## PSG with a 1:8 P:Si atomic ratio (modeled as Si32P4O74), reaction P-O + HF → P-F + H-O of one molecule with one P-O bond, at the top of the reaction barrier for one typical bond of 1.56 Å, first shell of 4 O around the attacked P and 1 P + 1 Si around the departing O, whose bond angle is 143°
r2SCAN+rVV10 results
remark: the glass is a bond-switching model; other bonds change too; the highest of 3 saddles; the H passes by way of another atom; a higher saddle may lie on the way
net Bader charge of the phosphorus atom under attack: 3.78 e
net atomic charge of the leaving O from Bader analysis: -1.52 e
net atomic charge of the molecule's F from Bader analysis: -0.81 e
net atomic charge of the transferred H from Bader analysis: 0.68 e

## borophosphosilicate glass with a 3:2:14 molar ratio of boron to phosphorus to silicon (model composition Si28B6P4O75), reaction P=O + H2O → P(OH)-OH of one molecule with one P=O bond, at one 1.45 Å bond picked for a low transition state, with the attacked P bonded to 4 O, and the double bond's O to 1 P, in the product
r2SCAN+rVV10 results
remark: the glass is a bond-switching model
net Bader charge of the phosphorus atom under attack: 3.78 e
net Bader charge on the double-bond oxygen: -1.36 e
net atomic charge of the molecule's O from Bader analysis: -1.40 e
net atomic charge of the transferred H from Bader analysis: 0.64 e